First-principles data

formula, case, functional, remark, "ICOHP(H-In), mean for added H bonded to 1 In [eV]", "avg. H-In bond order from ICOBI, added H on 1 In"
H/InP(110) with 2.7 H atoms nm⁻² adsorbed on the originally clean surface, surface unit cell of 1.47 nm², r2SCAN+rVV10, from a provisional projection, -5.10, 0.90